Simulation summary

amorphous InGaZnO₄, Zn atom (bonded to 4 O; 2.51 Å from the defect) at interstitial H (charge +1; as a hydroxyl; nearest metals Ga at 2.5 Å, Zn at 2.5 Å, Zn at 2.5 Å, Zn at 2.6 Å and Ga at 3.0 Å); r2SCAN meta-GGA (remark: not checked against measurements; a learned potential made the glass; without the cell's charged background, about 0.2 eV higher per unit of positive charge; with the core hole its sign may differ); Zn 1s XPS binding energy shift (initial-state approximation) referenced to the mean of all Zn sites in the defect-free film 0.38 eV; Zn 1s binding energy shift without final-state effects, relative to the same atom in the absence of the defect 0.56 eV